r2SCAN shifted to the HSE06 gap gives Ce3UN6 (R-3) a zero-frequency electronic refractive index of 3.00, a high-frequency dielectric constant of 9.02, an index of refraction n for 589 nm light of 3.49, a long-wavelength refractive-index anisotropy of 0.129, a double refraction for 589 nm light of 0.188 and an optical absorption edge at 1 μm⁻¹ (direct transitions only) of 2.51 eV.